Simulation summary

a-Al2O3 with OH coverage of 7.2 nm⁻², C atom (bonded to O and 2 C; one of 2 alike) of intact adsorbed acetylacetone (enol), adsorption density 0.90 nm⁻² / r2SCAN on r2SCAN+rVV10 geometries (remark: one small patch, and a learned potential made the glass; the surface is metastable, as it has a lower form; less sure, as electrons probably drifted into a level that the hole pulls down) / Bader charge of C (with the core hole, counting its charge): -0.36 e / adsorbate's gain of Bader electrons with the core hole (which overstates the charge transfer): 0.21
hydroxylated monoclinic HfO2(001), with 7.6 bridging OH per nm², C atom (in C2H3O2; bonded to 3 H and C) of reacted acetic acid (split into C2H3O2 (on Hf) and H (on O)), coverage 0.95 per nm² / r2SCAN on r2SCAN+rVV10 geometries (remark: other products may be lower) / Bader charge of C (ground state): 0.00 e / Bader charge of C (with the core hole, counting its charge): -1.11 e / adsorbate's gain of Bader electrons with the core hole (which overstates the charge transfer): 0.12
amorphous SiO2 with 4.1 OH per nm², C atom (in C12H14Hf; bonded to H, 2 C and Hf; one of 8 alike) of the adsorbed product of the step O-H* + O-Hf(MeCp)2(OMe)* → (O)2Hf(MeCp)2* + MeOH (earlier: Hf(MeCp)2Me(OMe) binds at O-H and loses Me as CH4), coverage 0.69 per nm² / r2SCAN on r2SCAN+rVV10 geometries (remark: one small patch, and a learned potential made the glass; the surface is metastable, as it has a lower form; the product may have lower forms) / Bader charge of C (ground state): -0.02 e / Bader charge of C (with the core hole, counting its charge): -1.29 e / adsorbate's gain of Bader electrons with the core hole (which overstates the charge transfer): 0.12 / range of the initial-state C 1s shifts over the like atoms (highest less lowest): 0.33 eV
clean Ir(111) surface, C atom (in C9H15Pt; bonded to 2 H and C, and to Ir of the surface) of the adsorbed product of the step Pt(MeCp)Me3 → C9H15Pt* + H* (Pt(MeCp)Me3 dissociates at a C-H bond of the ring's methyl), adsorption density 0.98 nm⁻² / r2SCAN on r2SCAN+rVV10 geometries (remark: the product may have lower forms) / Bader charge of C (ground state): -0.07 e / Bader charge of C (with the core hole, counting its charge): -1.11 e / adsorbate's gain of Bader electrons with the core hole (which overstates the charge transfer): 0.78
bare Si(100), with buckled dimers (p(2×2)), C atom (bonded to H and 2 C, and to Si of the surface; one of 4 alike) of intact adsorbed benzene, coverage 0.85 per nm² / r2SCAN on r2SCAN+rVV10 geometries / Bader charge of C (ground state): -0.57 e / Bader charge of C (with the core hole, counting its charge): -1.32 e / adsorbate's gain of Bader electrons with the core hole (which overstates the charge transfer): 0.46 / range of the initial-state C 1s shifts over the like atoms (highest less lowest): 0.14 eV
Ru(0001) surface with a 1/4 ML p(2×2) oxygen adlayer in hcp hollow sites, C atom (bonded to 3 H and Ga; C-Ga 2.03 Å) of intact adsorbed GaMe3, adsorption density 0.99 nm⁻² / r2SCAN on r2SCAN+rVV10 geometries (remark: at best metastable, as a reacted form is lower) / Bader charge of C (ground state): -0.42 e / Bader charge of C (with the core hole, counting its charge): -1.23 e / adsorbate's gain of Bader electrons with the core hole (which overstates the charge transfer): 0.40
4H-SiC [P63mc], B on Si's site next to interstitial H, 4H polytype, charge 0, on the Si site with 4 C at 1.89 to 1.90 Å, atom: C with 1 H at 1.09 Å and 3 Si at 1.86 Å, 1.1 Å from the defect / DFT (r2SCAN) / Bader charge of C (ground state): -2.03 e / change in the Bader charge of C (from the perfect crystal): 0.70 e
p(2×1)-O/Mo(110) (0.5 ML, threefold hollow), C atom (in C8H10O2Ru; bonded to 2 H, C and Ru; one of 2 alike) of reacted tricarbonyl(2,3-dimethylbutadiene)ruthenium (split into C8H10O2Ru (on Mo and O) and CO (on Mo)), adsorption density 0.89 nm⁻² / r2SCAN on r2SCAN+rVV10 geometries (remark: other products may be lower) / Bader charge of C (ground state): -0.15 e / Bader charge of C (with the core hole, counting its charge): -1.24 e / adsorbate's gain of Bader electrons with the core hole (which overstates the charge transfer): 0.84 / range of the initial-state C 1s shifts over the like atoms (highest less lowest): 0.30 eV
clean (111) facet of bixbyite-structured In2O3, C atom (in C5H7O2; bonded to H and 2 C) of reacted acetylacetone (enol) (split into C5H7O2 (on In) and H (on O)), adsorption density 0.56 nm⁻² / r2SCAN on r2SCAN+rVV10 geometries (remark: other products may be lower) / Bader charge of C (ground state): -0.11 e / Bader charge of C (with the core hole, counting its charge): -1.25 e / adsorbate's gain of Bader electrons with the core hole (which overstates the charge transfer): 0.21
bare TiN(100) surface, C atom (bonded to 3 H and C) of intact adsorbed acetic acid, adsorption density 0.86 nm⁻² / r2SCAN on r2SCAN+rVV10 geometries (remark: the hole is probably overscreened in this small cell; a charge-transfer final state, so the main line may lie higher) / Bader charge of C (with the core hole, counting its charge): -1.17 e / adsorbate's gain of Bader electrons with the core hole (which overstates the charge transfer): 0.83
bare amorphous InGaZnO4, C atom (in CHO2; bonded to H and 2 O) of reacted HCOOH (split into CHO2 (on In and Zn) and H (on O)), coverage 0.86 per nm² / r2SCAN on r2SCAN+rVV10 geometries (remark: one small patch, and a learned potential made the glass; other products may be lower; less sure, as electrons probably drifted into a level that the hole pulls down) / Bader charge of C (with the core hole, counting its charge): 0.51 e / adsorbate's gain of Bader electrons with the core hole (which overstates the charge transfer): 0.36